Simulation summary

MgCN₂ (space group No. 194), indium replacing magnesium (In_Mg), on 1 of 18 sublattice sites
functional: r2SCAN meta-GGA
lattice constant a: 3.284 Å
lattice constant c: 9.448 Å
mean distance from the doped site to its 6 nearest neighbours: 2.347 Å
change in volume per atom: 1.580 %

kyanite (Al₂SiO₅), iron replacing silicon (Fe_Si) (site 2 of 2), on 1 of 4 sublattice sites
functional: r2SCANh
calculated widest gap near the Fermi level: 2.885 eV
calculated gap between filled and empty levels: 1.509 eV
net spin moment of the cell: 4 μB
largest spin moment on one atom: 3.397 μB
experiment: undoped Al2SiO5 (kyanite, P-1): band gap = 9.4 eV (300 K, normal-incidence specular reflectance)

SrRhCoO6 (space group P312), neutral O vacancy, 27-atom cell
functional: r2SCAN meta-GGA
mean outward shift of the defect site's first shell of neighbours: 0.143 Å
largest shift of a host atom: 0.299 Å

(110) NiPd₅ surface (space group No. 123), film thickness 5.8 Å
functional: GGA-PBEsol
calculated band gap: 0.00 eV

W3GeSi5 (space group Fmm2)
functional: rVV10
density of states within about 0.4 eV of the Fermi level: 0.148 states/eV per atom

HfSb (space group No. 198)
functional: GGA-PBEsol
formation energy: -0.62 eV/atom

(100) K₃F₂Br surface (space group No. 71), film thickness 12.8 Å
functional: HSE12
remark: doubtful: it includes the strain energy of another functional's geometry
surface energy: 0.28 J/m2

(10-10) Pd₂IrTe₆ surface (space group No. 162), film thickness 12.3 Å
functional: GGA-PBEsol
surface energy: 0.74 J/m2

ZrCu₂Te₃ (space group No. 12)
functional: HSE06 hybrid DFT
calculated band gap: 0.40 eV

ZrScN (space group No. 156)
functional: r2SCAN meta-GGA
density of states within about 0.4 eV of the Fermi level: 0.693 states/eV per atom

Zr₇HfN₈ (space group No. 187), oxygen replacing nitrogen (O_N) (site 1 of 4), 12.5% O doping
functional: DFT-LDA
density of states within about 0.4 eV of the Fermi level: 0.303 states/eV per atom

PbCd3SeS3 (space group Cm)
functional: r2SCAN meta-GGA
volume: 27.0 Å³/atom

KBrF₄ (space group No. 140), sodium replacing potassium (Na_K), on 1 of 4 sublattice sites
functional: GGA-PBEsol
substitution energy: 0.56 eV

AgSnCl3 (space group R-3), (10-10) surface, 4.1 Å film
functional: GGA-PBEsol
ionization energy: 6.17 eV

InGa2Al3Sb6 (space group R3)
functional: GGA-PBEsol
remark: doubtful: the gap is so narrow that the bands may be inverted
mean electron effective mass: 0.04 m_e

(001) MnCu₄Te₄ surface (space group No. 121), film thickness 11.8 Å
functional: BEEF-vdW
work function: 4.77 eV

Al₅CoRu₄ (space group No. 123)
functional: N12
density of states within about 0.2 eV of the Fermi level: 0.740 states/eV per atom

NaPSe₃ (space group No. 12)
functional: TASK
calculated band gap: 2.00 eV

BiInS₂ (space group No. 12)
functional: r2SCAN meta-GGA
shortest distance between two atoms: 2.596 Å

HfMnO4 (space group P2/c), (010) surface, 5.1 Å film
functional: r2SCAN meta-GGA
remark: not the ground state
electron affinity: 5.93 eV

RuO₂ (space group No. 12), fluorine replacing oxygen (F_O) (site 1 of 3), on 1 of 24 sublattice sites
functional: HSE06 hybrid DFT
density of states within about 0.4 eV of the Fermi level: 0.236 states/eV per atom

Sr3HfFe2O9 (space group P-3m1), neutral Sr vacancy (site 2 of 2), 45-atom cell
functional: r2SCAN meta-GGA
mean outward shift of the defect site's first shell of neighbours: 0.096 Å
largest shift of a host atom: 0.132 Å

Ga₂Y₂Se (space group No. 166), tellurium replacing selenium (Te_Se), on 1 of 7 sublattice sites
functional: HSE06 hybrid DFT
substitution energy: 0.91 eV

CuHg2GaS4 (space group I-4), Ag substituting for Hg (site 2 of 2), 10% Ag
functional: HSE06 hybrid DFT
calculated widest gap near the Fermi level: 1.103 eV
calculated gap between filled and empty levels: 0.000 eV

w-BN (space group No. 186), indium replacing boron (In_B), on 1 of 36 sublattice sites
functional: r2SCAN+SOC
substitution energy: 9.77 eV

Rh₂IrTi₃ (space group No. 123), hafnium replacing titanium (Hf_Ti) (next to 4 Ir, 4 Rh and 4 Ti), on 1 of 12 sublattice sites
functional: GGA-PBEsol
density of states within about 0.4 eV of the Fermi level: 1.024 states/eV per atom

Ca₂AsH (space group No. 129)
functional: DFT-LDA
calculated band gap: 0.63 eV

(110) PtRhScMg surface (space group No. 216), film thickness 4.5 Å
functional: GGA-PBEsol
work function: 4.03 eV

Rb₂Cs₂OBr₂ (space group No. 139), neutral copper in an interstitial position (Cuᵢ), 35-site supercell, all Δμ = 0 relative to the elemental phases
functional: TM
remark: doubtful: it includes the strain energy of another functional's geometry
formation energy: 2.40 eV

Cu₃RhMg₄ (space group No. 123)
functional: r2SCAN+SOC
density of states within about 0.4 eV of the Fermi level: 0.381 states/eV per atom

Ga₂Se₂Te (space group No. 109), platinum replacing gallium (Pt_Ga), on 1 of 16 sublattice sites
functional: SOGGA
remark: doubtful
calculated widest gap near the Fermi level: 0.759 eV

Zr₂O (space group No. 164), neutral oxygen vacancy (V_O), O-rich case, periodic cell with 27 atoms
functional: r2SCAN meta-GGA
formation energy: 5.38 eV